La2Th2Ge3 in I213 / r2SCAN / bulk modulus: 70 GPa
dichromium boride (Cr₂B) in I4/mcm / PBEsol / shear modulus: 200 GPa / Young's modulus: 495 GPa
Y₂Zr₅O₁₃ in P1̄ / r2SCAN / energy of formation: -3.8 eV per atom
CsPtGa₂ in R3̄m / r2SCAN / energy of formation: -0.5 eV per atom
SrHgO₂ in R3̄m / r2SCAN / net moment: 0.0 μB per atom
LaY₂N₃ in P6₁, neutral N vacancy defect, N-rich / r2SCAN / defect formation energy: 3.5 eV
BaMg₂(AsO₄)₂ in R3̄, neutral O vacancy defect, O-rich / r2SCAN / defect formation energy: 2.4 eV
Y2Ru3Ga in R-3m, (0001) surface / RPBE / adsorption energy of whole N2 in RPBE: -1.20 eV
ZnWN₂ in P6₃mc / r2SCANh / calculated band gap: 0.4 eV
NaNbTe₂(101̄0) slab in P6₃/mmc / r2SCAN+rVV10 / work function: 3.5 eV
La₅Th₃Ge₆(102̄) slab in P1 / r2SCAN / surface energy: 1.1 J/m²
CoPdPt₂(001) slab in P4/mmm / r2SCAN / surface energy: 2.0 J/m²